| Formula | Symmetry | System | Theory | Remark | Result |
|---|---|---|---|---|---|
| LaPtGe2 | P2_1/m | neutral La vacancy (V(La)), 32-atom host supercell | PBEsol | - | density of electronic states g(E) within roughly 0.4 eV on either side of the Fermi level 0.435 states/eV per atom |
| cubic KTaO3 | - | Cd replacing K (Cd(K)), 1 out of 8 | PBEsol | doubtful | substitution energy 3.5 eV |
| Fe3Ni8 | C2/m | - | HSE12s | doubtful: the run may have ended in a false, metastable or unconverged electronic or spin state | spin polarization around the Fermi energy -25.93 %; largest local magnetic moment (spin contribution) 3.561 μB |
| YTiGe | I4/mmm | (100) face, film 4.0 angstroms in thickness | PBEsol | - | magnetization M 0.4 Bohr magnetons per atom |
| LiCl | F-43m | Pb replacing Li (Pb(Li)), 1 out of 27 | PBEsol | - | total spin moment per cell 1 μB; largest local magnetic moment (spin contribution) 0.291 μB |
| MgHgZn2TeSe3 | P1 | - | PET-MAD-S 1.6+D3(BJ) (machine-learned potential) | - | Voigt–Reuss–Hill shear modulus 20.65 GPa; Young's modulus E in the Hill approximation 54.70 GPa; highest Γ-point phonon frequency of the simulation cell 289.2 cm⁻¹; formation energy referenced to the I-4 phases of MgHgZn2Te4 and MgHgZn2Se4 9.746 meV atom⁻¹; νH 0.324; aggregate compressional wave velocity VP 3.730 km s⁻¹ |
| Sc2GaAl5N8 | Cm | neutral Al vacancy (site 4 of 4), 64-atom cell, from the pure elements | MACE-MPA-0 (machine-learned potential) | - | formation energy E_f 6.1 eV |
| InNiO3 | R3c | - | PBEsol | - | magnetization M 0.2 Bohr magnetons per atom |
| Y4HfN5 | I4/m | (110) face, film 10.7 angstroms in thickness | HSE12s | - | density of electronic states g(E) within roughly 0.2 eV on either side of the Fermi level 0.249 states/eV per atom |
| CuFeSb | R3m | (11-20) face, film 8.1 angstroms in thickness | SOGGA | - | density of electronic states g(E) within roughly 0.2 eV on either side of the Fermi level 0.661 states/eV per atom; spin polarization around the Fermi energy -20.15 %; largest local magnetic moment (spin contribution) 2.909 μB |
| Ba2CaAu | R3m | neutral O interstitial, 28-atom cell, from the pure elements | BEEF-vdW | doubtful: it includes the strain energy of another functional's geometry | formation energy E_f -5.6 eV |
| Ta3Nb3Co4Cu2 | I4/mmm | - | HSE12s | - | calculated bandgap energy 0.0 eV |
| Ca2SbAt | R-3m | S substituting for At, 1 in 7 | r2SCAN+rVV10 | doubtful: it includes the strain energy of another functional's geometry | substitution energy 0.1 eV |
| Li6CuB4O10 | P1 | neutral O vacancy (V(O)) (site 8 of 10), 42-atom host supercell | PBEsol | - | total spin moment per cell 2 μB; largest local magnetic moment (spin contribution) 0.602 μB |
| perovskite YScO3 | - | Cd replacing Sc (Cd(Sc)), 1 out of 8 | PBEsol | - | total spin moment per cell 1 μB; largest local magnetic moment (spin contribution) 0.147 μB |
| VIr3 | Pm-3m | - | PBEsol | - | density of electronic states g(E) within roughly 0.4 eV on either side of the Fermi level 0.668 states/eV per atom |